GGA-PBEsol run on 2H-SiC(10-10) slab, 5.3 Å film, hydrogen-capped finished: electron affinity = 1.70 eV